First-principles data

Compound	Space group	System	experiment	Method	Result
zinc-blende GaAs	F-43m	-	band gap = 1.42 eV (cubic, direct)	GW (G₀W₀@PBE)	calculated E_gap 1.21 eV
V2S5	Cmmm	at 1 GPa	-	PBE	V/N 21.7 A^3/atom